Relaxed structures from a DFT study of N on O's site near the interface of Al2O3 on GaN(0001)

They can include metastable forms and reference structures, such as a clean host or a free molecule. Learned potentials proposed many of the starting structures, and made any amorphous part.

A periodic cell (Al104Ga150H8N151O157, charge +1), relaxed in HSE06:
570
Lattice="11.037 11.47 0 -11.92 11.47 0 -0.3313 -0.3754 23.6772" pbc="T T T"
N -4.044 16.973 0.04
N 0.37 21.556 0.023
N 2.545 3.999 0.076
N -3.599 5.479 0.071
N -4.496 8.569 0.141
N 0.791 10.038 0.123
N -3.171 13.935 0.133
N 8.313 13.913 0.14
N 2.098 15.47 0.053
N -0.951 16.257 0.128
N 0.353 1.677 0.203
N -0.507 4.747 0.169
N 4.759 6.273 0.18
N 6.967 8.558 0.151
N -7.55 9.368 0.172
N 3.902 9.372 0.191
N -5.361 11.648 0.238
N 6.095 11.639 0.228
N -0.105 13.149 0.23
N 4.32 17.751 0.155
N 1.256 18.534 0.244
N 1.692 7.043 0.288
N -1.431 7.792 0.348
N -2.301 10.886 0.323
N 9.167 10.886 0.274
N -1.863 19.305 0.277
Ga -8.916 10.628 0.732
Ga 4.699 12.936 0.652
Ga -6.743 12.959 0.674
Ga -9.745 13.66 0.702
Ga 1.704 13.668 0.715
Ga -4.553 15.218 0.687
Ga 6.922 15.192 0.693
Ga 3.875 15.953 0.74
Ga -0.989 2.98 0.808
Ga 1.245 5.222 0.825
Ga -1.887 5.968 0.845
Ga -4.905 6.758 0.766
Ga 3.486 7.575 0.831
Ga -5.792 9.834 0.828
Ga 5.669 9.825 0.828
Ga 2.538 10.621 0.763
Ga -0.492 11.331 0.844
Ga -1.431 14.476 0.78
Ga -7.596 15.942 0.754
Ga 0.799 16.715 0.796
Ga -2.331 17.479 0.802
Ga -5.353 18.224 0.775
Ga 3.051 19.053 0.812
Ga -0.088 19.828 0.824
Ga -0.94 22.799 0.796
Ga 0.343 8.318 0.893
Ga -2.778 9.075 0.905
Ga 8.694 9.082 0.877
Ga -3.604 12.203 0.866
Ga 7.861 12.185 0.857
N 4.737 12.909 2.647
N 2.12 2.198 2.674
N -0.973 2.959 2.748
N 4.313 4.491 2.716
N -4.942 6.788 2.726
N 6.536 6.789 2.733
N -8.93 10.622 2.698
N 2.544 10.623 2.721
N -6.728 12.916 2.664
N 1.675 13.678 2.681
N -1.413 14.446 2.73
N -4.519 15.204 2.682
N 6.951 15.19 2.681
N 3.868 15.963 2.699
N 0.794 16.734 2.736
N 3.001 19.036 2.747
N -0.961 22.839 2.737
N 1.235 5.252 2.763
N -1.864 5.997 2.785
N 3.441 7.563 2.766
N 0.355 8.314 2.814
N -2.752 9.086 2.825
N 8.727 9.09 2.8
N -5.824 9.856 2.762
N 5.649 9.853 2.762
N -0.52 11.372 2.777
N -3.626 12.164 2.79
N 7.846 12.154 2.78
N -2.302 17.489 2.75
N -0.082 19.801 2.758
Ga -8.48 12.404 3.34
Ga 2.99 12.408 3.347
Ga -6.274 14.688 3.336
Ga 5.192 14.68 3.327
Ga 0.364 1.687 3.366
Ga 2.559 3.968 3.37
Ga -0.529 4.737 3.406
Ga -3.643 5.492 3.369
Ga 4.769 6.273 3.362
Ga 1.682 7.031 3.414
Ga -1.424 7.792 3.412
Ga -4.522 8.567 3.411
Ga 6.961 8.57 3.404
Ga -7.604 9.358 3.369
Ga 3.872 9.356 3.379
Ga 0.8 10.105 3.419
Ga -2.299 10.882 3.413
Ga 9.183 10.88 3.397
Ga -5.408 11.657 3.37
Ga 6.062 11.654 3.364
Ga -0.085 13.171 3.37
Ga 8.283 13.945 3.378
Ga -3.189 13.959 3.378
Ga 2.112 15.45 3.361
Ga -0.973 16.223 3.385
Ga -4.074 16.973 3.364
Ga 4.325 17.745 3.351
Ga 1.237 18.516 3.387
Ga -1.856 19.276 3.387
Ga 0.362 21.58 3.396
N 0.349 1.687 5.322
N 2.543 3.977 5.328
N -3.639 5.511 5.319
N 4.76 6.288 5.316
N 6.966 8.588 5.346
N -7.613 9.354 5.319
N 3.867 9.353 5.327
N 9.183 10.879 5.343
N -5.405 11.65 5.317
N 6.072 11.652 5.313
N -8.495 12.402 5.301
N 2.981 12.406 5.304
N -0.096 13.164 5.324
N -3.183 13.941 5.333
N 8.293 13.936 5.33
N -6.277 14.693 5.297
N 5.194 14.69 5.286
N 2.097 15.454 5.318
N -0.979 16.221 5.338
N -4.072 16.987 5.315
N 4.314 17.757 5.305
N 1.222 18.512 5.335
N -1.859 19.278 5.336
N 0.344 21.573 5.339
N -0.535 4.742 5.354
N 1.668 7.033 5.356
N -1.422 7.8 5.357
N -4.52 8.584 5.351
N 0.784 10.1 5.357
N -2.3 10.879 5.357
Ga 4.317 4.498 5.931
Ga -6.735 12.917 5.947
Ga 4.742 12.916 5.948
Ga 3.872 15.968 5.923
Ga 2.989 19.035 5.947
Ga -0.089 -0.091 5.988
Ga 2.106 2.194 5.976
Ga -0.974 2.954 5.977
Ga 1.226 5.252 5.994
Ga -1.875 6.014 5.968
Ga -4.957 6.792 5.952
Ga 6.53 6.797 5.952
Ga 3.434 7.564 5.958
Ga 0.344 8.312 5.988
Ga -2.741 9.087 5.976
Ga 8.744 9.09 5.973
Ga -5.849 9.87 5.959
Ga 5.634 9.869 5.958
Ga -8.935 10.625 5.97
Ga 2.545 10.627 5.973
Ga -0.531 11.384 5.989
Ga 7.844 12.147 5.96
Ga -3.638 12.151 5.965
Ga 1.661 13.671 5.973
Ga -1.414 14.435 5.978
Ga -4.517 15.21 5.956
Ga 6.955 15.201 5.952
Ga 0.781 16.731 5.981
Ga -2.311 17.496 5.964
Ga -0.099 19.79 5.981
N 2.092 2.196 7.938
N -0.971 2.948 7.935
N -4.081 3.734 7.902
N 4.309 4.513 7.876
N -1.884 6.013 7.917
N -4.954 6.813 7.897
N 6.534 6.819 7.897
N -8.059 7.57 7.898
N 3.422 7.574 7.906
N 0.343 8.305 7.939
N -2.729 9.087 7.922
N 8.757 9.092 7.923
N -5.858 9.885 7.907
N 5.627 9.884 7.904
N -8.953 10.624 7.919
N 2.53 10.628 7.918
N -12.002 11.37 7.942
N -0.523 11.371 7.941
N -3.643 12.14 7.918
N 7.846 12.14 7.912
N -6.752 12.922 7.894
N 4.728 12.921 7.894
N 1.648 13.669 7.933
N -1.412 14.423 7.938
N -4.518 15.214 7.908
N 3.865 15.978 7.868
N -2.322 17.494 7.915
N -0.103 19.784 7.935
N 1.211 5.255 7.962
N 0.766 16.732 7.951
Ga -2.752 2.453 8.536
Ga 2.567 3.978 8.537
Ga -3.653 5.523 8.546
Ga -6.725 6.294 8.491
Ga 4.765 6.303 8.491
Ga -4.518 8.618 8.511
Ga 6.97 8.621 8.518
Ga -7.623 9.36 8.538
Ga 3.86 9.367 8.535
Ga 6.066 11.674 8.549
Ga -3.194 13.923 8.533
Ga -6.296 14.702 8.509
Ga 5.18 14.702 8.511
Ga 2.12 15.451 8.53
Ga 0.335 1.666 8.613
Ga -0.581 4.742 8.568
Ga 1.673 7.05 8.574
Ga -1.421 7.786 8.564
Ga -10.697 10.083 8.608
Ga 0.787 10.079 8.595
Ga -2.294 10.879 8.558
Ga 9.187 10.881 8.573
Ga -5.424 11.674 8.564
Ga -8.499 12.394 8.573
Ga 2.976 12.398 8.574
Ga -0.103 13.136 8.613
Ga -1.025 16.221 8.569
Ga -4.086 17.005 8.557
Ga 1.225 18.528 8.564
Ga -1.863 19.261 8.581
N -6.719 6.309 10.42
N 4.774 6.329 10.416
N -4.516 8.672 10.445
N -6.309 14.722 10.443
N 5.168 14.722 10.445
N -2.752 2.466 10.475
N 2.593 3.976 10.499
N -0.614 4.742 10.544
N -3.69 5.531 10.507
N -1.42 7.755 10.515
N 6.976 8.681 10.452
N -7.639 9.369 10.479
N 3.846 9.386 10.474
N -2.275 10.883 10.499
N 9.208 10.895 10.522
N -5.464 11.728 10.52
N 6.044 11.73 10.495
N -8.526 12.385 10.53
N 2.95 12.394 10.53
N -3.198 13.926 10.471
N 2.141 15.452 10.487
N -1.06 16.221 10.544
N -4.124 17.014 10.523
N 1.24 18.506 10.547
N -1.865 19.232 10.537
N 0.324 1.638 10.605
N 1.694 7.018 10.563
N -10.69 10.023 10.574
N 0.799 10.01 10.552
N -0.114 13.099 10.611
Ga 1.21 5.206 11.002
Ga -4.543 15.196 11.035
Ga 0.767 16.696 10.983
Ga 2.108 2.201 11.142
Ga -1.018 2.931 11.137
Ga -4.105 3.718 11.056
Ga 4.366 4.568 11.067
Ga -4.989 6.873 11.05
Ga 6.499 6.889 11.08
Ga -8.009 7.584 11.079
Ga 3.484 7.602 11.077
Ga -2.722 9.109 11.052
Ga 8.763 9.121 11.089
Ga -5.872 9.93 11.08
Ga 5.618 9.943 11.066
Ga -1.461 14.401 11.117
Ga 3.91 16.019 11.082
Ga -1.96 6.022 11.217
Ga 0.33 8.23 11.227
Ga -8.951 10.604 11.204
Ga 2.525 10.612 11.202
Ga -3.652 12.137 11.155
Ga 7.833 12.152 11.168
Ga -6.808 13.003 11.191
Ga 4.696 12.981 11.163
Ga 1.666 13.682 11.159
Ga -0.116 19.712 11.246
Ga -12 11.276 11.29
Ga -0.522 11.253 11.257
Ga -2.401 17.502 11.266
H -3.606 12.047 12.686
H 7.89 12.136 12.71
O 1.062 4.962 12.837
O -4.948 7.387 12.823
O 6.559 7.442 12.842
O 0.654 16.536 12.82
O -7.633 7.501 12.889
O 3.892 7.574 12.879
O -2.442 8.947 12.881
O -6.204 10.005 12.896
O 5.301 10.09 12.875
O 6.854 14.822 12.881
O -4.627 14.851 12.86
O -7.135 16.292 12.911
O -2.854 20.466 12.924
O 1.856 2.365 12.982
O -0.26 10.612 13.033
O 4.353 13.33 12.967
O -7.237 13.492 12.985
O 1.414 13.961 12.986
O 4.259 16.191 12.959
O -1.076 2.977 13.092
O -2.498 6.127 13.07
O 0.203 7.799 13.125
O -8.939 10.824 13.084
O 2.511 10.838 13.087
O -1.539 14.515 13.051
O -2.913 17.643 13.128
O -0.704 22.204 13.097
O -0.222 19.345 13.157
Al -3.388 7.676 13.615
Al 0.58 3.464 13.74
Al 0.076 15.072 13.715
Al -3.797 19.184 13.66
Al -6.232 8.392 13.8
Al 5.279 8.487 13.805
Al 5.145 14.728 13.774
Al -6.307 14.833 13.755
Al -2.765 2.889 13.892
Al 4.073 6.134 13.882
Al 0.848 6.341 13.908
Al 4.122 11.025 13.949
Al -3.206 14.417 13.867
Al 3.561 17.538 13.913
Al 0.39 17.872 13.933
Al -0.933 9.168 13.999
Al -7.365 10.905 14.002
Al -1.36 20.697 14.07
Al -10.355 11.14 14.293
Al 1.075 11.057 14.283
Al -8.92 13.815 14.375
Al 2.388 13.836 14.478
O -3.302 12.81 14.646
O 2.457 6.18 14.692
Al -2.123 5.715 14.779
O -4.539 8.624 14.844
O 8.215 12.809 14.787
O -0.746 16.76 14.822
O 1.974 17.668 14.778
O -0.302 5.326 14.879
O 6.964 8.67 14.855
Al -2.591 17.25 14.899
O -6.404 6.847 15.046
O -1.883 7.605 14.997
O -7.24 9.418 15.012
O 4.26 9.52 14.969
O -6.342 11.948 15.012
O -0.103 12.266 14.968
O -7.751 15.066 14.999
O 5.052 6.926 15.089
O 5.083 11.996 15.073
O 3.684 14.949 15.069
O -2.283 19.134 15.103
O 0.46 0.787 15.21
O -2.513 4.052 15.159
O 0.619 9.539 15.233
O -2.073 10.225 15.161
O 9.455 10.295 15.239
Al -1.831 11.962 15.247
O -8.784 12.173 15.172
O 2.614 12.201 15.194
O -5.239 14.48 15.218
O 6.237 14.469 15.243
O -2.946 15.528 15.168
O 0.271 21.101 15.225
O 1.464 3.108 15.271
O 0.895 14.624 15.269
Al 9.741 12.021 15.389
Al -4.873 12.689 15.571
Al 6.584 12.666 15.629
O -3.903 5.994 15.711
O -4.409 17.445 15.655
Al -3.574 9.698 15.894
Al 7.973 9.675 15.943
Al -5.018 7.326 16.103
Al 6.503 7.369 16.124
Al -4 4.257 16.296
Al -4.443 15.719 16.295
Al 2.544 6.528 16.418
Al 0.089 13.452 16.416
O -4.167 11.169 16.548
Al -7.363 12.325 16.512
Al 4.033 12.361 16.547
Al 1.969 17.959 16.528
Al 0.7 2.074 16.612
O 7.24 11.108 16.581
Al -0.63 16.548 16.618
Al -0.116 5.244 16.669
Al -7.411 9.161 16.707
Al 4.1 9.228 16.651
O -1.67 12.968 16.678
Al -7.571 15.43 16.722
O -1.106 1.609 16.792
O 0.81 6.749 16.752
Al -1.964 7.652 16.773
O 2.687 8.226 16.788
Al 0.913 8.761 16.82
Al 3.89 15.387 16.784
O -8.901 8.219 16.866
O 0.305 17.943 16.944
Al 0.537 20.6 16.885
O -2.214 17.322 16.956
Al -2.3 19.109 17.023
O -1.686 5.954 17.113
O 7.977 8.308 17.081
O -3.52 8.369 17.087
O 5.712 12.943 17.248
O -5.707 12.956 17.213
O -8.07 13.832 17.299
O 3.215 5.223 17.386
O -6.143 8.042 17.357
O 5.355 8.13 17.363
O -5.993 16.003 17.369
O 5.487 15.985 17.383
O 2.811 16.697 17.434
O -1.14 20.391 17.438
O 0.192 3.72 17.471
O -0.808 8.77 17.482
O -7.426 10.773 17.481
O 3.947 10.794 17.512
O 3.369 13.829 17.469
O -0.445 15.014 17.453
O 0.918 12.585 17.633
O -2.933 3.881 17.77
O -3.387 15.274 17.775
Al -1.963 2.469 18.027
Al -2.292 13.921 17.988
Al 6.691 11.841 18.098
Al -4.676 11.917 18.083
O -10.41 12.926 18.149
O 1.439 9.699 18.389
O -9.9 9.89 18.453
O 8.065 12.651 18.745
Al -2.846 16.837 18.685
Al -2.378 5.386 18.774
Al 1.245 11.407 18.752
O -3.257 12.591 18.799
Al -8.562 13.807 18.998
O -2.207 18.729 19.003
Al -6.335 7.718 19.098
Al 5.057 7.712 19.06
Al -1.637 20.787 19.125
Al -1.348 8.847 19.169
O -5.441 10.832 19.241
Al -10.364 11.477 19.198
Al 3.053 13.86 19.235
Al -6.011 16.133 19.193
Al 5.512 16.142 19.2
Al 0.368 3.462 19.34
O 5.893 10.815 19.29
Al -0.088 15.014 19.343
O 1.741 15.129 19.332
O -1.054 22.511 19.301
O -0.908 2.233 19.448
O 2.193 3.687 19.388
Al 2.948 5.333 19.378
O -6.772 6.035 19.434
O 4.652 6.035 19.392
O -1.852 7.148 19.35
O 3.707 8.826 19.442
O -7.678 8.853 19.408
O 8.692 10.143 19.37
Al 4.078 10.65 19.398
Al -7.294 10.688 19.372
O -1.246 13.695 19.442
O -1.174 16.473 19.379
Al 2.516 16.827 19.361
O -0.726 4.943 19.485
O 1.657 6.627 19.462
O -2.48 10.182 19.474
O 2.788 12.034 19.538
O 1.272 18.143 19.463
O -8.477 12.083 19.593
Al 1.541 19.955 19.628
Al 1.902 8.437 19.674
Al 9.445 11.992 19.677
O -7.068 14.76 19.68
O -4.365 16.689 19.699
O -3.91 5.192 19.75
Al -1.842 12.049 19.831
O 4.518 14.758 19.758
Al -0.615 18.168 19.793
O 6.476 8.123 19.95
O -4.874 8.185 19.906
Al 7.122 9.701 19.875
Al -4.191 9.769 19.859
Al -0.157 6.586 19.971
O -0.032 11.434 20.023
O 0.095 8.458 20.126
O -0.291 19.997 20.069
O -10.304 11.203 21.121
O 0.565 3.583 21.314
O 3.061 5.157 21.309
O -7.44 10.645 21.319
O 3.846 10.664 21.299
O -5.155 13.584 21.349
O 0.111 15.17 21.273
O 2.65 16.605 21.276
O -9.395 8.682 21.447
N 0.697 11.28 21.352
O 8.92 12.112 21.412
O 6.334 13.536 21.391
O 2.93 13.747 21.397
O 2.003 8.649 21.492
O -2.533 12.129 21.48
O -8.476 13.763 21.545
O -6.103 16.274 21.532
O -1.139 17.797 21.529
O -2.488 3.84 21.616
O -4.151 9.794 21.625
O 7.253 9.77 21.641
Al -6.65 14.433 21.568
Al 4.885 14.435 21.632
O -2.934 15.339 21.58
O 5.401 16.257 21.593
Al -3.851 5.117 21.705
O -0.643 6.251 21.678
O -6.596 7.667 21.695
O 4.814 7.669 21.749
Al -8.721 11.936 21.67
Al 2.518 11.933 21.657
Al -4.304 16.615 21.654
O -3.9 18.406 21.722
O -1.875 20.738 21.721
O -3.463 6.9 21.767
O -1.465 9.165 21.829
Al 1.796 15.136 21.843
Al 0.066 21.073 21.75
Al 2.264 3.643 21.857
Al -4.798 8.109 21.876
Al 6.628 8.082 21.895
Al 0.398 9.512 21.871
Al -3.555 13.623 21.936
Al 7.943 13.593 21.939
Al -1.298 16.01 21.933
Al -0.834 4.449 21.972
Al 4.485 5.916 22.002
Al -7.774 9.025 21.997
Al 3.629 9.023 22.015
Al 4.071 17.388 21.973
Al 8.786 10.481 22.132
Al -2.286 19.005 22.128
Al -1.852 7.447 22.205
Al -2.639 10.479 22.191
H -0.007 1.293 22.862
H 1.34 6.696 22.949
H -5.652 11.245 22.896
H 5.816 11.237 22.888
H -0.41 12.673 22.89
H 0.92 18.186 22.904
N -8.806 11.983 23.644
N 2.612 11.983 23.631
N 4.811 14.327 23.644
N -6.642 14.345 23.654
